DFT results

DFT-PBEsol predicts that CsRbPdH2 (R3m) has a volume per atom of 29.3 Å3/atom.